Calculated properties

Q: What does r2SCAN+rVV10//rev-vdW-DF2 give for the reaction Al(N(CH3)2)(acac)* → Al(acac)* + N(CH3)2* on Al/Cu-terminated η2-CuAl(001) (axes b < c < a) (acac: acetylacetonate) (remark: this method puts whole depositions too far uphill)?
A: The reaction energy (each species adsorbed separately) is 0.91 eV.

Q: What does r2SCAN ΔSCF on r2SCAN+rVV10 geometries give for a C atom (in C6H18N3Ti; bonded to 3 H and N; one of 2 alike) of the adsorbed product of the step N-Ti(NEtMe)3* + NH3 → N-Ti(NH2)(NEtMe)2* + HNEtMe (earlier: Ti(NEtMe)4 binds at N-H and loses NEtMe as HNEtMe) on TiN(111), with a full layer of NH in the places of the next N (coverage 1.08 per nm²) (remark: not checked against measurements; an idealized termination; the product may have lower forms)?
A: The initial-state part of the C 1s shift (relative to C bonded to 3 H and N in gaseous Ti(NEtMe)4, a mean over 4 such atoms, after adding the adsorbate-free surface's work function) is -0.87 eV.

Q: What does r2SCAN+rVV10 give for rock salt GaN with As on 2.08% of the anion sites (σ = 0, Ga48N47As supercell)?
A: The volume per cation site is 19.05 Å³.

Task: estimate the r²SCAN result for a Ga atom (neighbours O at 1.82, 1.84, 1.87 and 1.90 Å; nearest metal Zn at 2.77 Å; 4.67 Å from the defect) at an O vacancy holding one H (charge 0; as H on metal; the missing O was bonded to 1 Ga and 2 Zn; nearest metals Zn at 1.6 Å, Ga at 1.9 Å, Zn at 1.9 Å, Zn at 3.1 Å and Zn at 3.5 Å) in amorphous ternary oxide containing gallium and zinc in a mole ratio of 1 to 5 (remark: a learned potential made the glass; it may ionize in a larger cell; this form is never the stable one in HSE06).
Answer: net s spin on the atom (in its PAW sphere) 0.004 electrons, net p spin on the atom (in its PAW sphere) 0.003 electrons and net d spin on the atom (in its PAW sphere) 0.001 electrons

Task: estimate the r2SCAN with a full core hole result for an O atom (of a hydroxyl; neighbours Ga at 1.81 Å (which has 4 O), Zn at 1.98 Å (4 O); H at 0.966 Å; 0.97 Å from the defect) at interstitial H (charge +1; as a hydroxyl; nearest metals Ga at 2.4 Å, Zn at 2.6 Å, Ga at 3.2 Å, In at 3.2 Å and Ga at 3.4 Å) in low-density amorphous InGaZnO4 (4.75 g/cm³) (1 eV smearing, energy calibration from the experimental ZnO peak position) (remark: such values missed their lab check; a learned potential made the glass; includes a lasting rearrangement of the glass).
Answer: onset of the O K-edge absorption (where the cross-section reaches 0.25 Mb) 533.99 eV, centroid of the O K-edge absorption (over 528 to 548 eV) 539.42 eV, peak energy of the O K-edge absorption (1st of 2 peaks) 536.5 eV and peak energy of the O K-edge absorption (2nd of 2 peaks) 541.7 eV

Task: estimate the one-shot HSE06 on r2SCAN+rVV10 orbitals and geometries result for an isolated slab with 5 metal-atom layers built from bulk P21/c Hf0.5Zr0.5O2 in the (111) orientation (Hf/Zr in alternate layers, double-sided adsorption, 3 NH3 per side, cell area 49 Å²) (remark: not checked against measurements; sensitive to the arrangement of H).
Answer: change in ionisation energy from the bare film (from the bulk band edge, mean of both faces) -2.78 eV

Task: estimate the HSE06 on r2SCAN geometries result for a Zn atom (bonded to 4 O at 1.93 to 2.02 Å) in amorphous In-Zn oxide (In:Zn = 1:3) (defect-free, quenched sample 5) (remark: such values missed their lab check; a learned potential made the glass).
Answer: quadrupole coupling C_Q of ⁶⁷Zn 29.7 MHz

Q: What does r2SCAN ΔSCF on r2SCAN+rVV10 geometries give for a C atom (in C2H5; bonded to 3 H and C) of reacted AlEt3 (split into C4H11AlO (with OH from the slab, with no bond to the surface) and C2H5 (on Si)) on Si0.5Ge0.5(100) with all dimers as OH–Si–Ge–H, alternating in orientation along the row (surface coverage 0.82 nm⁻²) (remark: its lab check passed, but had no case like this; one random arrangement of the alloy; other products may be lower)?
A: The core-level C 1s binding energy (from the vacuum level of the adsorbate-free surface, calibrated to one measured line) is 289.14 eV.

Task: estimate the HSE06-D3(BJ)//r2SCAN+rVV10 with a CCSD(T) cluster correction result for the reaction N-H* + Si2H6 → N-SiH2(SiH3)* + H2 (first ligand exchange) on β-Si3N4(0001) terminated with 6.0 NH2 and 6.0 NH groups per nm² (A_cell = 1.50 nm²) (remark: r2SCAN+rVV10 missed its lab check on barriers).
Answer: activation barrier (from the adsorbed state) 1.63 eV, transition-state energy (relative to the separated reactants) 1.21 eV, reverse barrier (from the adsorbed products) 2.03 eV and overall barrier (largest rise from any state to a later one, desorption included) 1.63 eV

Q: What does HSE06 on r2SCAN geometries give for an O atom (bonded to 1 In, 2 Ga and 1 Zn; 3.35 Å from the defect) at an O vacancy holding two H (charge +2; as one H on metal and a hydroxyl; the missing O was bonded to 2 In, 1 Ga and 1 Zn; nearest metals Zn at 2.0 Å, In at 2.2 Å, In at 2.3 Å, Ga at 2.5 Å and In at 3.4 Å) in amorphous In-Ga-Zn-O (In:Ga:Zn = 1:2:1) (remark: such values missed their lab check; a learned potential made the glass)?
A: The quadrupole coupling C_Q of ¹⁷O is -2.30 MHz.

Q: What does HISS give for interstitial O in monoclinic ZrO2 in P21/c (net spin 0 μB at charge 0 and 1 μB at charge -1) (remark: one charge is never the lowest (negative U))?
A: The mass-weighted displacement ΔQ between the charge states (0/-1) is 5.76 amu^½ Å and the largest displacement of an atom between the charge states (0/-1) is 1.03 Å.

Q: What does r²SCAN give for the boron-aluminum pair (B_N–Al_B) in h-boron nitride (at the experimental lattice parameters, charge state 0) (remark: such values missed their lab check)?
A: The initial-state N 1s binding-energy shift from the perfect crystal (one atom 2.1 Å from the defect's centre) is -0.83 eV, the initial-state N 1s binding-energy shift from the perfect crystal (one atom 2.2 Å from the defect's centre) is -0.91 eV, the initial-state N 1s binding-energy shift from the perfect crystal (mean over 2 atoms 2.7 Å from the defect's centre) is -0.38 eV, the initial-state N 1s binding-energy shift from the perfect crystal (one atom 2.9 Å from the defect's centre) is 0.05 eV, the initial-state N 1s binding-energy shift from the perfect crystal (one atom 3.0 Å from the defect's centre, the lower in value of 2 sorts there) is -0.01 eV and the initial-state N 1s binding-energy shift from the perfect crystal (one atom 3.0 Å from the defect's centre, the higher in value of 2 sorts there) is 1.54 eV.

Q: What does r²SCAN give for the silicon-sulfur pair (Si_Ga–S_As) in zinc-blende gallium arsenide (defect charge of 0) (remark: such values missed their lab check; one k-point can split like atoms by about 0.3 eV)?
A: The initial-state As 3d binding-energy shift from the perfect crystal (mean over 3 atoms 3.4 Å from the defect's centre) is 0.03 eV, the initial-state As 3d binding-energy shift from the perfect crystal (mean over 2 atoms 4.0 Å from the defect's centre) is 0.09 eV and the initial-state As 3d binding-energy shift from the perfect crystal (mean over 3 atoms 4.8 Å from the defect's centre) is -0.03 eV.

Task: estimate the harmonic transition-state theory on RPBE//rev-vdW-DF2 result for the reaction MoCp(CO)2(NO)* → MoCp(CO)2* + NO* on Mo(321) precovered with 10.8 NH per nm² (slab cell with a surface area of 1.67 nm²) (remark: the surface itself rearranges; an adsorbed state may be short-lived; it may split as it lands; the barrier may be far too high, as the path may not begin at the reactant's lowest pose; only an estimate, as no saddle converged; may be too fast, as any rise to the separated fragments isn't counted).
Answer: log10 of the forward rate constant in s⁻¹ (200 °C) -14.6, log10 of the forward rate constant in s⁻¹ (300 °C) -10.4 and log10 of the forward rate constant in s⁻¹ (400 °C) -7.3

Task: estimate the harmonic transition-state theory on rev-vdW-DF2 result for the formation of OOH* and H* from H2O2* on the Ir(111) slab with Cp preadsorbed at a surface density of 1.9 nm⁻² (slab cell with a surface area of 1.61 nm²) (remark: this method missed its lab check on clean surfaces' barriers; an adsorbed state may be short-lived; the layer has a lower arrangement that the search missed).
Answer: log10 of the backward rate constant in s⁻¹ (300 °C, per site at unit coverages) 7.0

Q: What does HSE06 ΔSCF on r2SCAN+rVV10 geometries give for a Sn atom (in Br3Sn; bonded to 3 Br, and to 2 O of the surface) of the adsorbed product of the step O-H* + SnBr4 → O-SnBr3* + HBr on hydroxylated wurtzite ZnO(0001) surface with 5.6 OH per nm² in bridge sites (surface coverage 0.92 nm⁻²) (remark: its lab check passed, but had no case like this; the slab has an unscreened polarization field; the slab's own field lowers the top's lines by roughly 0.2 eV against the substrate's; its calibration, in a metal, may not carry over; the product may have lower forms; less sure, as electrons probably drifted into a level that the hole pulls down)?
A: The core-level Sn 3d5/2 binding energy (from the vacuum level of the adsorbate-free surface, calibrated to one measured line) is 490.39 eV.

Q: What does r2SCAN+rVV10 on r2SCAN geometries give for an extra Fe atom in fluorosilicate glass (SiOF) with 7% F (defect charge -1, EF at mid-gap, mean over cells (lowest-energy site in each)) (remark: not checked against measurements; the glass is a bond-switching model)?
A: The solution energy (against bulk Fe) is 5.52 eV and the solution energy (against a free Fe atom) is 0.63 eV.

Task: estimate the r²SCAN result for an O atom (bonded to 3 In and 1 Zn; 3.44 Å from the defect) at interstitial H (charge -1; as a hydroxyl; nearest metals In at 2.6 Å, In at 2.7 Å, In at 2.7 Å, In at 3.0 Å and In at 3.1 Å) in amorphous In-Ga-Zn-O (In:Ga:Zn = 4:1:1) (remark: such values missed their lab check; a learned potential made the glass; it may ionize in a larger cell; metals trap two of the electrons, and in HSE06 such forms are almost never as stable as charge +1; the sign means little, as η is near 1).
Answer: quadrupole coupling C_Q of ¹⁷O 1.80 MHz and field-gradient asymmetry η 0.98

Q: What does GGA-PBEsol give for the band of the Mo-O stretch of O bonded to Hf and Mo (one mode per cell) at the reacting site after the step O-MoO2Cl* + H2O → O-MoO2(OH)* + HCl (earlier: MoO2Cl2 binds at O-H and loses Cl as HCl) on hydroxylated m-HfO2(-111) with 2.3 terminal and 2.3 bridging OH groups per nm² (1.3 nm² per periodic cell) (remark: such values missed their lab check in r2SCAN+rVV10; the product may have lower forms)?
A: The harmonic wavenumber is 809 cm-1.

Q: What does r²SCAN give for interstitial B in WSi2 in I4/mmm (remark: not checked against measurements; may not be converged with the cell's size)?
A: The formation energy relative to that of B's most stable site (extreme Si-rich limit, where a native defect costs no energy) is 0.83 eV.

Task: estimate the ωB97M-V/SMD//B3LYP-D4 result for W–O bond cleavage in WO2(OH)-OWO2OH (a cluster model of WO3) by H2O2 in aqueous solution with the reagent's O–O bond left intact (3 additional explicit waters, etchant concentration 1 mol/L, via initial coordination of the entering group to the metal) (remark: this method missed its lab check; the metal has fewer neighbors than in many solids, so may react far more easily than its film; the metal may hold too few waters; ωB97M-V's barriers on metals are below measured ones; forms with a further bridge, which can be much lower, were left out).
Answer: gas-phase electronic part of the Gibbs energy barrier at 25 °C 179.0 kJ/mol, continuum solvation part of the Gibbs energy barrier at 25 °C -114.8 kJ/mol, zero-point part of the Gibbs energy barrier at 25 °C -7.6 kJ/mol, thermal enthalpy part of the Gibbs energy barrier at 25 °C -3.2 kJ/mol and entropic (-TΔS) part of the Gibbs energy barrier at 25 °C 4.9 kJ/mol

Q: What does r2SCAN ΔSCF give for a metal with a share of the trapped electrons at an O vacancy holding one H (charge -1; with two electrons trapped on metals) in amorphous In-Ga-Zn-O (In:Ga:Zn = 3:1:2) (remark: not checked against measurements; a learned potential made the glass; most sites may ionize in a larger cell; some sites aren't minima in HSE06; most sites are probably less stable than at charge +1)?
A: The scatter (1σ) of the core-level Ga 2p binding-energy shift (over 6 sites where that is Ga) is 0.17 eV.

Q: What does rev-vdW-DF2//r2SCAN+rVV10 give for the reaction GeH3Cl(g) → GeH3* + Cl* (dissociative adsorption) at two neighbouring rebonded atoms at a step's foot (bare Si and bare Si) on stepped Si(001)-(2×1) with rebonded SB steps, H-terminated except at the reaction site (in-plane supercell area 4.73 nm²) (remark: not checked against measurements)?
A: The adsorption energy before reaction (negative if bound) is -0.64 eV and the reaction energy (from the separated reactants to the product) is -2.93 eV.

Q: What does RPBE-D3(0) on r2SCAN+rVV10 geometries give for a single Cl atom on free-standing single-layer 1H-WS2 with a monovacancy in the upper S plane (at the transition state for permeation) (remark: bonds of the sheet break open)?
A: The net spin moment is 1 μB.